compound; case; method; remark; defect formation energy (DFE) at the electrode EF for Si and Hf(hcp) reservoirs [eV]
Si on Hf's site in a stack of monoclinic HfO2(001) between TiN(111) electrodes; 2.4 Å from the electrode's outer plane at interface 1, at a site bonded to 6 O, 6.3×10¹³ per cm²; r²SCAN; "one site in one model; the defect moves or rebonds away from this site; not checked against measurements"; 3.23